Computed values

Calculations on a B_Ga-Zn_Ga pair in α-GaN (most favourable atomic arrangement for each defect charge) with DFT (r2SCAN) (remark: not checked against measurements) yield an acceptor ionization energy (0/-1) of 0.13 eV, a pressure coefficient of the (0/-1) charge transition level with respect to the valence band edge of -39 meV/GPa and a rate of change with pressure of EC − ET for the (0/-1) level of 75 meV/GPa. Calculations on a P_Si-S_O pair in α-quartz SiO2 (most favourable atomic arrangement for each defect charge) with hybrid DFT (HSE06) (remark: the pair may not be bound; not checked against measurements) yield a (+2/+1) thermodynamic transition level above the valence band edge of 0.03 eV, a pressure coefficient of the (+2/+1) charge transition level with respect to the valence band edge of 65 meV/GPa and a rate of change with pressure of EC − ET for the (+2/+1) level of 40 meV/GPa. Calculations on Ag_Hf in ordered Hf0.5Zr0.5O2 (Cmmm) with r2SCAN with HSE06 band edges (remark: less sure for a partly filled d or f shell; the host's gap may be too narrow) yield a (-2/-3) thermodynamic transition level above the valence band edge of 2.64 eV and a (-2/-3) thermodynamic transition level below the conduction band edge of 2.66 eV. Calculations on Zn on Ga's site next to a vacancy of Ga in InGaZnO4 (P2/m) (with its cations ordered, net spin 3 μB at charge +1 and 2 μB at charge 0, in a metastable form at charge +1) with HISS (remark: the same atoms are lower as another defect; this method missed its lab check) yield a (+1/0) thermodynamic transition level above the valence band edge of 0.93 eV and a donor ionization energy (+1/0) of 3.11 eV. Calculations on Au_C in cubic diamond (C) (spin-polarized, total moment 2 μB at charge state +1 and 3 μB at charge state 0) with hybrid DFT (HSE06) (remark: the spin is unsure) yield a (+1/0) thermodynamic transition level above the valence band edge of 1.69 eV and a donor ionization energy (+1/0) of 3.61 eV. With DFT (r2SCAN), we obtain for Te on O's site in wurtzite ZnO (P63mc) (net spin 1 μB at charge +1 and 0 μB at charge 0) (remark: this method missed its lab check) a (+1/0) thermodynamic transition level above the valence band edge of 0.17 eV and a donor ionization energy (+1/0) of 1.08 eV. Calculations on Co_i in A-La2O3 with hybrid DFT (HSE06) (remark: a lower state may be missing; less sure for a partly filled d or f shell; r2SCAN misplaces the host's 4f levels; a charge may not be stable; the host's gap may be too narrow; this method missed its lab check) yield a (+4/+3) thermodynamic transition level above the valence band edge of 0.47 eV, a (+4/+3) thermodynamic transition level below the conduction band edge of 4.76 eV, a (+3/+2) thermodynamic transition level above the valence band edge of 0.60 eV, a (+3/+2) thermodynamic transition level below the conduction band edge of 4.63 eV, a (+1/0) thermodynamic transition level above the valence band edge of 4.24 eV and a donor ionization energy (+1/0) of 0.99 eV. With G₀W₀@r2SCAN + r2SCAN relaxation energies, we obtain for vanadium on the Ti site in tetragonal perovskite PbTiO3 (remark: less sure for a partly filled d or f shell; the host's gap is unsure; not converged with the cell's size; not checked against measurements) a (+1/0) thermodynamic transition level above the valence band edge of 1.65 eV. With DD-r2SCAN, we obtain for Ni_Y in cubic Y2O3 (Ia-3) (Y site with O coordination number 6 and average bond distance 2.28 Å, supercell moment 1 μB for charge +2, 0 μB for charge +1, metastable atomic arrangement for charge +2) (remark: the same atoms are lower as another defect; the host itself traps this carrier about as well) a (+2/+1) thermodynamic transition level above the valence band edge of 1.02 eV and a (+2/+1) thermodynamic transition level below the conduction band edge of 5.79 eV. Calculations on a C_Si-C_Si pair in beta-Si3N4 (P6_3/m) (overall spin moment 1 μB when the defect charge is -1, 0 μB when it is -2, metastable arrangement when it is -1) with HISS (remark: one charge is never the lowest (negative U); this method missed its lab check) yield a (-1/-2) thermodynamic transition level above the valence band edge of 1.95 eV and a (-1/-2) thermodynamic transition level below the conduction band edge of 4.67 eV. Calculations on a La_Hf-Nb_Hf pair in baddeleyite-type HfO2 (most favourable atomic arrangement for each defect charge) with hybrid DFT (HSE06) (remark: its two charges lie on unlike sites or axes; not checked against measurements) yield an acceptor ionization energy (0/-1) of 4.00 eV, a pressure coefficient of the (0/-1) charge transition level with respect to the valence band edge of 9 meV/GPa and a rate of change with pressure of EC − ET for the (0/-1) level of -9 meV/GPa. Calculations on B_i in cubic ZnS with r2SCAN with HSE06 band edges (remark: a lower state may be missing; the host's gap may be too narrow) yield a (+1/0) thermodynamic transition level above the valence band edge of 2.13 eV, a donor ionization energy (+1/0) of 1.25 eV, an acceptor ionization energy (0/-1) of 2.84 eV and a (0/-1) thermodynamic transition level below the conduction band edge of 0.54 eV. Calculations on vanadium on the Si site neighboring a vacancy on the Si sublattice in 4H-SiC (first defect on the hexagonal (h) and second on the cubic (k) Si site, net magnetic moment 1 μB when the charge is 0 and 2 μB when it is -1) with HISS (remark: the same atoms are lower as another defect; the spin is unsure; may be a broken-symmetry spin state; this method missed its lab check) yield an acceptor ionization energy (0/-1) of 1.98 eV and a (0/-1) thermodynamic transition level below the conduction band edge of 1.70 eV. Calculations on Ni_ad on free-standing 1L 2H-MoS2 at ε_biax = −2% with dielectric-dependent range-separated hybrid r2SCAN (remark: a charge is only barely stable; such values missed their lab check) yield an acceptor ionization energy (0/-1) of 2.89 eV, a (0/-1) thermodynamic transition level below the conduction band edge of 0.12 eV and an ε(0/-1) − E_vac of -3.69 eV. Calculations on Sb_Zn in ZnTe (F-43m) (most favourable atomic arrangement for each defect charge) with DD-r2SCAN (remark: not checked against measurements) yield a (+2/+1) thermodynamic transition level above the valence band edge of 0.18 eV, a pressure coefficient of the (+2/+1) charge transition level with respect to the valence band edge of -14 meV/GPa and a rate of change with pressure of EC − ET for the (+2/+1) level of 119 meV/GPa. Calculations on Ba_Sb in orthorhombic Sb2Se3 (Wyckoff position 4c, coordinated by 6 Se at an average distance of 2.95 Å) with DD-RSH-CAM (remark: this method missed its lab check) yield a (+1/-1) thermodynamic transition level above the valence band edge of 0.32 eV and a (+1/-1) thermodynamic transition level below the conduction band edge of 1.05 eV.